DFT results

| Crystal | Space group | System | Method | Computed smallest direct gap [eV] |
|---|---|---|---|---|
| RbAlSiO$_{4}$ | P6$_{3}$, No. 173 | +3% uniaxial strain parallel to [11$\bar{2}$0] | HSE06@PBE | 6.143 |
| Ga$_{2}$AlAs$_{3}$ | P3m1, No. 156 | +0.8% biaxial strain parallel to (0001) | PBEsol | 0.559 |